Computed values

When F on O's site in α-Al2O3 (R-3c) (charge -1, F relaxed off the site, like an interstitial beside a vacancy, no free-carrier scattering, 1e20 defects/cm³, 300 K, relaxation-time approximation) is calculated with HSE06 (partly with r2SCAN force constants) + T-matrix and Boltzmann transport (remark: the same calculation in r2SCAN missed its lab check on dopants that give free carriers; the defect's scattering is probably a little low), the cut-off frequency below which phonon modes account for 50% of the lattice heat conduction is 5.0 THz and the MFP below which phonons contribute 50% of the lattice thermal conductivity is 33 nm. When Be_Si in beta-SiC (-2 charge state, 1 × 10²⁰ defects per cm³, at 300 K within the relaxation time approximation, excluding scattering by free carriers) is calculated with r2SCAN + T-matrix and Boltzmann transport (remark: this method missed its lab check on dopants that give free carriers; the defect's scattering is probably a little low; the change in the bonds probably reaches beyond the atoms calculated), the cut-off frequency below which phonon modes account for 50% of the lattice heat conduction is 4.5 THz and the MFP below which phonons contribute 50% of the lattice thermal conductivity is 780 nm. When Niᵢ in MgO (uncharged defects at 1E20/cm3, 300 K, relaxation-time approx.) is calculated with PBEsol (partly with r2SCAN force constants) + T-matrix and Boltzmann transport (remark: the same calculation in r2SCAN missed its lab check; rough, as an atom is too loosely held to be harmonic), the cut-off frequency below which phonon modes account for 50% of the lattice heat conduction is 7.0 THz and the MFP below which phonons contribute 50% of the lattice thermal conductivity is 16 nm. When Ta_Zn in GaInZnO₄ (R3m) (ordered structure, +3 charge state, defect concentration 1×10²⁰ cm⁻³, 300 K, RTA, electron-phonon scattering neglected) is calculated with HSE06 (partly with r2SCAN force constants) + T-matrix and Boltzmann transport (remark: the same calculation in r2SCAN missed its lab check on dopants that give free carriers; the defect's scattering is probably a little low; the real, disordered material conducts heat much less well), the cut-off frequency below which phonon modes account for 50% of the lattice heat conduction is 1.3 THz and the MFP below which phonons contribute 50% of the lattice thermal conductivity is 280 nm.